compound, space group, system, method, remark, energy of substitution [eV]
zinc-blende AlAs, F-43m, "Mg on the Al site (Mg_{Al}), substitution level 1/16", LAK, doubtful: it includes the strain energy of another functional's geometry, 1.05
GaIn3Te2Se2, P3m1, "As on the Te site (As_{Te}) (next to 3 Ga), substitution level 1/8", PET-OMat-S+D3(BJ) (machine-learned potential), -, 0.69
cubic perovskite ZnRbF3, Pm-3m, "Cd on the Zn site (Cd_{Zn}), substitution level 1/8", PW91, -, 0.77
NbTaC2, P-6m2, "O on the C site (O_{C}) (next to 3 Nb and 2 Ta), substitution level 1/16", SevenNet-l3i5 (machine-learned potential), -, -1.63